When Li5GaN2Te (No. 123) is calculated with PET-OMat-S (machine-learned potential), the bulk modulus is 37 GPa.
We ran GGA-PBEsol on fcc Cu and found that its bulk modulus is 166 GPa. Experiment gives it a bulk modulus of 137.8 GPa.
When La2Ni2Ga3Al (No. 38) is calculated with MACE-MPA-0 (machine-learned potential), the bulk modulus is 75 GPa.
We ran GGA-PBEsol on B1 CdO and found that its bulk modulus is 147 GPa. As measured, it has a bulk modulus of 148 GPa (monteponite, 298 K, isothermal, K' fixed at 4).
When Mg3Cd2O5 (No. 71) (on the lattice of Mg3Zn2O5) is calculated with MACE-MPA-0 (machine-learned potential), the bulk modulus is 257 GPa.
We ran DFT-LDA on rocksalt ScS and found that its bulk modulus is 119 GPa.
When Hg2SSe (Pmc21) is calculated with Stillinger-Weber (force field), the bulk modulus is 59 GPa.
When y-Y2Si2O7 is calculated with MACE-MPA-0 (machine-learned potential), the bulk modulus is 105 GPa. When Y2Si2O7 (γ, P21/c) is measured, the bulk modulus is 112 GPa (ceramic).
When face-centered cubic Ag is calculated with revPBE, the bulk modulus is 78 GPa. Experimentally, it has a bulk modulus of 103.6 GPa (fcc, 298 K).
We ran GGA-PBEsol on Zr3C (No. 167) and found that its bulk modulus is 130 GPa.
When MgSnSSe (No. 160) is calculated with GGA-PBEsol, the bulk modulus is 63 GPa.
When SiGe (No. 194) is calculated with DFT-LDA, the bulk modulus is 86 GPa.